DFT results

Formula	Space group	Method	Electron mobility at 600 K (AMSET) [cm²/Vs]	AMSET power factor at 600 K and optimal electron doping [μW/(cm K²)]	AMSET thermopower at n = 10¹⁹ cm⁻³ and T = 600 K [μV/K]	ZT at optimal n-type doping (T = 600 K, assumed κL)	μe (AMSET, 600 K, second-best axis) [cm²/Vs]	Fröhlich scattering rate for electrons in the pristine material at 600 K [per ps]
PbCu2O2	C2/c, monoclinic	AMSET without the carriers' screening of phonons (r²SCAN's bands fitted to HSE06's, with spin-orbit coupling)	20	3.8	-285	0.19	20	194.1
ordered Mg0.25Cd0.75Te	Amm2, orthorhombic	AMSET without the carriers' screening of phonons (r²SCAN's bands fitted to HSE06's, with spin-orbit coupling)	163	4.1	-146	0.21	165	73.9
Sc2SeS2	Immm, orthorhombic	AMSET without the carriers' screening of phonons (r²SCAN's bands fitted to HSE06's, with spin-orbit coupling)	19	16.2	-367	0.48	14	167.8
Ag2ZnSnS4	I-42m	AMSET without the carriers' screening of phonons (r²SCAN's bands fitted to HSE06's, with spin-orbit coupling)	108	4.7	-188	0.24	114	71.4
CaZn2P2	P-3m1	AMSET without the carriers' screening of phonons (r²SCAN's bands fitted to HSE06's, with spin-orbit coupling)	46	28.5	-394	0.91	65	101.1
hexagonal gallium(II) sulfide	-	AMSET without the carriers' screening of phonons (r²SCAN's bands fitted to HSE06's, with spin-orbit coupling)	36	23.8	-424	0.85	40	91.5